1. bare RuAl (110) substrate, N atom (in C2CoNO3; bonded to O and Co, and to Ru of the surface) of reacted Co(CO)3(NO) (split into C2CoNO3 (on Al and Ru) and CO (on Ru)), 1.00 nm⁻² coverage: PBEsol ΔSCF on r2SCAN+rVV10 geometries (remark: its lab check passed, but had no case like this; other products may be lower) core-level N 1s binding energy (from the Fermi level, calibrated to one measured line) 400.17 eV
2. H_i near the interface of Al0.25Ga0.75N grown pseudomorphically on GaN(0001), 2.7 Å into the GaN from interface 1, the Ga face, (0001), of GaN against Al0.25Ga0.75N, bonded to 1 Ga + 1 N at charge +1, bonded to 3 Ga at charge -1: r2SCAN (remark: one site in one model; the same calculation in HSE06 missed its lab check) transition level above valence band of GaN (+1/-1) 2.24 eV
3. Mo(N(CH3)2)4 adsorbed on Mo(110) precovered with 4.6 H per nm², 1.75 nm² cell: RPBE//rev-vdW-DF2 (remark: the same calculation in rev-vdW-DF2 missed its lab check on clean surfaces; an adsorbed state may be short-lived) change in adsorption energy from the clean surface (positive if weaker) -0.06 eV
4. FeBr(CO)⁻ formation from gaseous FeBr(CO)2 by electron-induced dipolar dissociation with loss of CO⁺: PBE0-D3(BJ)//ωB97X-D3(BJ) (remark: not checked against measurements; a ground state's spin is unsure) thermochemical threshold energy at 0 K 13.44 eV
5. NH2/NH-terminated amorphous Si3N4 (4.3 NH2/nm², 4.3 NH/nm²), MoO2Cl2 adsorbed on a full inhibitor layer of acetic acid (bound by AcOH + NH2* → C2H3O2* + NH3; 4.3 per nm²), surface cell area 1.16 nm², p = 10 Pa: transition-state theory on r2SCAN+rVV10 (remark: not checked against measurements; one patch of a glass that a learned potential made; the slab has a lower form; with estimated vibrations) log10 of the equilibrium fractional coverage by the intact molecule, ignoring reactions (400 °C) -5.5
6. SiO2/4H-SiC (polar faces), interstitial C (charge 0; spin moment 2 μB; 4.2 Å into the 4H-SiC from the interface at the Si face (0001) of 4H-SiC; nearest its centre are C at 0.0 Å, C at 1.4 Å and Si at 1.8 Å) in a stack: PBEsol on HSE06 geometries (remark: atoms' shifts narrowly missed their lab check; one small model of the interface) initial-state C 1s binding-energy shift caused by the defect (mean over 2 atoms 3.0 Å from the defect's centre) -0.02 eV, initial-state C 1s binding-energy shift caused by the defect (mean over 2 atoms 3.1 Å from the defect's centre) 0.19 eV, initial-state Si 2p binding-energy shift caused by the defect (one atom 3.1 Å from the defect's centre) 0.00 eV, initial-state Si 2p binding-energy shift caused by the defect (one atom 3.2 Å from the defect's centre) -0.04 eV, initial-state C 1s binding-energy shift caused by the defect (one atom 3.2 Å from the defect's centre) 0.22 eV, initial-state Si 2p binding-energy shift caused by the defect (one atom 3.4 Å from the defect's centre) 0.06 eV
7. gaseous ZnMe(CH2Ph), name: (benzyl)(methyl)zinc: ωB97X-D3(BJ) shortest Zn-C distance (center to ligand) 1.941 Å, longest Zn-C distance (center to ligand) 1.959 Å, C-Zn-C angle 178 degrees
8. gas-phase reaction OsO → Os + O: ωB97M-V//PBE0-D3(BJ) (remark: not checked against measurements; unsure, as CCSD(T) disagrees; spin-orbit coupling is treated only roughly; a ground state's spin is unsure) bond dissociation enthalpy at 298 K 465.5 kJ/mol, Gibbs energy of reaction at 298 K and 1 bar 432 kJ/mol, Gibbs energy of reaction at 500 K and 1 bar 409 kJ/mol, Gibbs energy of reaction at 700 K and 1 bar 386 kJ/mol
9. AlCl3 adsorbed on amorphous HfO2 with 6.7 OH per nm², coverage 0.84 per nm², intact: rev-vdW-DF2//r2SCAN+rVV10 (remark: not checked against measurements; one small patch, and a learned potential made the glass; a bond of the surface opens) adsorption energy (against half a free Al2Cl6 molecule) -2.01 eV
10. initially bare Ni(111), after adsorbing 4.8 S per nm², reaction 1/2 S2(g) → S(surface), 0.62 nm² cell: r2SCAN+rVV10 (remark: this method missed its lab check) mean reaction energy (from zero up to this coverage) -2.90 eV, mean reaction energy (from 1.6 per nm² up to this coverage) -2.93 eV
11. gaseous Nb(OMe)3⁻, doublet, anion of: trimethoxoniobium: PBE0-D3(BJ)//ωB97X-D3(BJ) electronic energy of the quartet relative to the doublet 0.03 eV
12. aqueous cleavage of the In-O bond of In(OH)2(H2O)-OZn(OH)(H2O)2 (a cluster model of an oxide of In, Ga, Zn or Sn, such as IGZO or ITO) by oxalic acid, 3 additional explicit waters, etchant concentration 1 mol/L, via initial coordination of the entering group to the metal: ωB97M-V/SMD//B3LYP-D4 (remark: this method missed its lab check; the change with temperature is unreliable; the metal has fewer neighbors than in many solids, so may react far more easily than its film; the metal may hold too few waters; ωB97M-V's barriers on metals are below measured ones; forms with a further bridge, which can be much lower, were left out) Gibbs energy barrier at 80 °C (largest rise from the reactants or any minimum reached first) 43.5 kJ/mol, log10 of the Eyring rate per bond in s⁻¹ (80 °C, 1 mol/L of etchant) 6.4
13. isolated neutral Mg–Ir atom pair, lowest potential curve found, separated-atom asymptote set to zero: scalar-relativistic PBE0 (remark: not checked against measurements) interaction energy (0.25 Å apart) 8733.3 eV, interaction energy (0.3 Å apart) 5569.1 eV, interaction energy (0.35 Å apart) 3735.1 eV, interaction energy (0.4 Å apart) 2605.6 eV, interaction energy (0.45 Å apart) 1861.8 eV, interaction energy (0.5 Å apart) 1349.5 eV
14. diamond cubic Si (Fd-3m), interstitial Ru, charge 0, spin 1, about Td symmetry, nucleus: Si with 4 Si at 2.33 to 2.39 Å and 1 Ru at 2.44 Å, 2.44 Å from the atom with the most spin, mean of 4 alike: PBEsol on HSE06 geometries net spin on the atom (in its Voronoi cell) 0.120 electrons
15. the gas-phase ligand exchange ScBr3 + SiH3N(CH3)2 → Sc(N(CH3)2)Br2 + SiH3Br: collision-limit rate theory on PW6B95-D3(BJ)//ωB97X-D3(BJ) (remark: not checked against measurements; no saddle was found, and the real rate may be far lower; the pair may be trapped as a complex) log10 of an upper bound on the rate constant in cm³ molecule⁻¹ s⁻¹ (100 °C, high-pressure limit) -15.4, log10 of an upper bound on the rate constant in cm³ molecule⁻¹ s⁻¹ (200 °C, high-pressure limit) -14.2, log10 of an upper bound on the rate constant in cm³ molecule⁻¹ s⁻¹ (300 °C, high-pressure limit) -13.4, log10 of an upper bound on the rate constant in cm³ molecule⁻¹ s⁻¹ (400 °C, high-pressure limit) -12.8
16. HF adsorbed on dried amorphous SiO2, with strained, exposed Si and 1.4 free OH per nm², coverage 0.69 per nm², intact: r2SCAN+rVV10 (remark: one small patch, and a learned potential made the glass; the surface is metastable, as it has a lower form) net Bader charge on the adsorbate -0.04 e, vacuum level shift on adsorption 0.34 eV
17. isolated neutral N–Xe atom pair, vs. Ecm, classical scattering on the repulsive part of V(r), lowest state found: scalar-relativistic MP2 (remark: not checked against measurements) momentum-transfer cross section (at 100 eV) 3.20 Å², momentum-transfer cross section (at 300 eV) 1.85 Å², momentum-transfer cross section (at 1000 eV) 0.875 Å², momentum-transfer cross section (at 3000 eV) 0.388 Å²
18. A15 Nb3Os (Pm-3n), at the r2SCAN equilibrium geometry: HSE06 mean Fermi velocity 5.99 ×10⁵ m/s
19. H-covered Ge(111), reaction SiH2Cl2(g) + H* → SiH2Cl* + HCl(g) (exchange with a surface group; the two bonds swap partners) at a surface Ge atom, A = 1.25 nm² per surface cell: r2SCAN+rVV10 (remark: not checked against measurements) activation barrier (from the adsorbed state) 1.91 eV, transition-state energy (relative to the separated reactants) 1.70 eV, reverse barrier (from the adsorbed products) 1.38 eV, overall barrier (largest rise from any state to a later one, desorption included) 1.91 eV
20. Σ53 (6-41)[11-2] symmetric tilt grain boundary in bcc Ta: PBEsol (remark: not checked against measurements; may depend on the cell's size) work of separation 4.16 J/m²
21. single adsorbed Ru atom on Ru(0001) surface-alloyed with Sb to 25% of the top layer: transition-state theory on r2SCAN+rVV10 with PBEsol's prefactor (remark: not checked against measurements; functionals disagree on its spin; the slab's magnetism may be an artefact; the added element's arrangement is assumed) rate per path of hopping in the easiest direction (25 °C) 780 s⁻¹, rate per path of hopping in the easiest direction (100 °C) 63000 s⁻¹, rate per path of hopping in the easiest direction (250 °C) 9.5e+06 s⁻¹, rate per path of hopping in the easiest direction (400 °C) 1.5e+08 s⁻¹
22. cubic Y2O3 (Ia-3), nitrogen atom occupying an oxygen lattice site (N_O), q = +3, S = 1, approximate C1 symmetry: r2SCAN on HSE06 geometries (remark: such values missed their lab check; this charge is never the stable one; not corrected for spin contamination) zero-field splitting D (spin-spin part only) 36350 MHz, size of the zero-field splitting E (spin-spin part only) 233 MHz
23. (La,Gd):HfO2, tetragonal P42/nmc, 6.25% La plus 6.25% Gd cation-site substitution with compensating vacancies on 3.12% of O sites, relaxed lattice parameters and positions (zero stress), one Hf28La2Gd2O62 SQS, no configurational averaging: r2SCAN+rVV10 (remark: this method missed its lab check; the tetragonal cell is distorted, and is tetragonal only on average) mean static permittivity (at fixed strain) 33.5, lowest principal static permittivity (at fixed strain) 23.3, middle principal static permittivity (at fixed strain) 36.8, highest principal static permittivity (at fixed strain) 40.2
24. gaseous SeOCl, name: chlorooxoselenium: ωB97X-D3(BJ) Se-O distance 1.616 Å, Se-Cl distance 2.169 Å, Cl-Se-O angle 106 degrees
25. gas-phase reaction PMe3 + H2O → PMe2(OH) + CH4: transition-state theory on ωB97M-V//PBE0-D3(BJ) (remark: not checked against measurements; the barrier from the reactants' complex may be much higher) log10 of the rate per molecule in s⁻¹ under 100 Pa of the co-reactant (200 °C) -29.5, log10 of the rate per molecule in s⁻¹ under 100 Pa of the co-reactant (300 °C) -23.8, log10 of the rate per molecule in s⁻¹ under 100 Pa of the co-reactant (400 °C) -19.8
26. splitting of chemisorbed SiClI3 into adsorbed SiClI2 and an iodine adatom on Si-terminated TaSi2(10-12): RPBE//rev-vdW-DF2 (remark: the reactant is unbound in this method, so this means little) activation barrier from the adsorbed reactant 0.12 eV
27. single H2O inserted into amorphous In-Ga-Zn oxide (5:1:3 cation ratio) as an intact molecule or an OH pair, at a site beside a void where it rests at charge 0 as two hydroxyls, with O bonded to Zn at 2.06 Å, In at 2.23 Å, In at 2.24 Å, and O bonded to Zn at 2.08 Å, In at 2.15 Å, In at 2.51 Å: HSE06 (remark: a learned potential made the glass; not checked against measurements, and a related check on crystals missed; one site in one model) energy as two hydroxyls less that as the whole molecule -0.30 eV
28. In-doped 3C-SiC (F-43m) with 3.7% of the C sites substituted (1.8×10²¹ cm⁻³), periodic neutral impurities, r2SCAN lattice of the undoped host, spin-orbit coupling neglected: r2SCAN (remark: not checked against measurements) calculated mean energy of the second-lowest majority-spin impurity band in the gap (above the valence band edge) 1.84 eV, calculated bottom of the second-lowest majority-spin impurity band in the gap (above the valence band edge) 1.54 eV, calculated top of the second-lowest majority-spin impurity band in the gap (above the valence band edge) 2.28 eV, filling of the second-lowest majority-spin impurity band in the gap 88 %, share on In of the second-lowest majority-spin impurity band in the gap 30 %, share on In's neighbors of the second-lowest majority-spin impurity band in the gap 25 %
29. dipolar dissociation (DD) channel e⁻ + SF5Br → Br⁻ + [SF5]⁺ + e⁻ (gas phase): B2GP-PLYP-D3(BJ)//ωB97X-D3(BJ) (remark: not checked against measurements) thermochemical threshold energy at 0 K 8.23 eV
30. adsorbate-free W (110) facet, surface W atom (bonded to 10 W, and to Cl of the adsorbate; level with the adsorbate-free surface's top heavy atom; one of 10 alike) beside the adsorbed product of the step MoCl3* → MoCl2* + Cl* (earlier: MoCl5 dissociates at its bond to Cl, then the fragment gives Cl to the face), 0.88 nm⁻² coverage: r2SCAN ΔSCF on r2SCAN+rVV10 geometries (remark: its lab check passed, but had no case like this; one Cl had left the Mo atom beforehand, which the equation doesn't show; the product may have lower forms) core-level W 4f7/2 binding energy (from the Fermi level, calibrated to one measured line) 31.17 eV, core-level W 4f7/2 binding-energy shift (relative to the substrate's own line) -0.22 eV, initial-state part of the W 4f7/2 shift (relative to the substrate's own line) -0.03 eV, final-state (screening) part of the W 4f7/2 shift (relative to the substrate's own line) -0.19 eV
31. Ga2O3 (amorphous), O atom (bonded to 3 Ga; 3.56 Å from the defect) at an O vacancy holding one H (charge +1; as H on metal; the missing O was bonded to 3 Ga; nearest metals Ga at 1.7 Å, Ga at 1.8 Å, Ga at 2.4 Å, Ga at 3.0 Å and Ga at 3.1 Å): r2SCAN (remark: such values missed their lab check; a learned potential made the glass; includes a lasting rearrangement of the glass) quadrupole coupling C_Q of ¹⁷O 5.46 MHz, field-gradient asymmetry η 0.25
32. dipolar dissociation (DD) channel e⁻ + CF3CH2 → [CH2]⁻ + [CF3]⁺ + e⁻ (gas phase), parent molecule: 2,2,2-trifluoroethyl radical: B2GP-PLYP-D3(BJ)//ωB97X-D3(BJ) (remark: not checked against measurements) thermochemical threshold energy at 0 K 13.03 eV